SrZn2P2 [P-3m1], temperature: 300, mass of: Sr, mass: 40.1 by Boltzmann equation in PET-MAD, on a structure that the potential relaxed and DFT didn't, with Sr's mass set to 40.1 -> share of the lattice thermal conductivity that is tunnelling between modes at 300 K by the Boltzmann equation in a learned potential, with one element's mass changed 1.67 %, share of the heat-carrying phonons' scattering that is by four-phonon collisions at 300 K by the Boltzmann equation in a learned potential, with one element's mass changed 6.6 %, free path beyond which half of the heat is carried at 300 K by the Boltzmann equation in a learned potential, with one element's mass changed 45.5 nm, lattice thermal conductivity along a at 300 K by the Boltzmann equation in a learned potential, with one element's mass changed 7.22 W/(m K), lattice thermal conductivity along b at 300 K by the Boltzmann equation in a learned potential, with one element's mass changed 7.22 W/(m K), lattice thermal conductivity along c at 300 K by the Boltzmann equation in a learned potential, with one element's mass changed 5.61 W/(m K)
Sc₃AlN₂ [No. 194] by DFT-r2SCAN -> spread of the superconducting gap over the Fermi surface in r2SCAN, with any correction for spin-orbit coupling 233 %, London penetration depth without defects in r2SCAN, with any correction for spin-orbit coupling 61 nm, coherence length without defects in r2SCAN, with any correction for spin-orbit coupling 433 nm, product of λ and the phonons' mean square energy 396 meV², logarithmic mean energy of the phonons that couple in r2SCAN, with any correction for spin-orbit coupling 19.1 meV
Mg₂AlB₄O(0001) surface [No. 166] by DFT-r2SCAN -> surface energy 1.94 J/m²
Mg₈Ru₅Os₃B₃₂ [No. 25] by Meep, on r²SCAN -> wire-grid extinction ratio at 248 nm 40.4 dB, wire-grid transmittance at 248 nm 42 %